ordered Mg0.25Cd0.25Zn0.5Se (space group Cm, no. 8) / DFT (PBEsol) / volume 24.6 Å³ per atom
ordered Hf0.5Ti0.5O2 (space group P21/m, no. 11), neutral Hf vacancy, 24-atom supercell, referenced to the pure elements / PBE+rVV10L (remark: doubtful: it includes the strain energy of another functional's geometry) / formation energy 16.89 eV
gallium arsenide, thin (110)-oriented layer, ≈10 Å thick, As → P substitution at the outermost As sites / DFT-LDA / ionization potential 5.31 eV
GaAlO3 (space group R3c, no. 161), Ga-site Hg, 1 out of 8 / DFT (PBE) / lattice constant a 4.987 Å / lattice constant c 13.42 Å / mean distance from the doped site to its 6 nearest neighbours 2.269 Å / change in volume per atom 2.624 %